Simulation summary

| Formula | Symmetry | Functional | Mean nearest-neighbor distance dNN(I) [Å] |
|---|---|---|---|
| Mo2O2ICl7 | P1 | r2SCAN+rVV10 | 2.660 |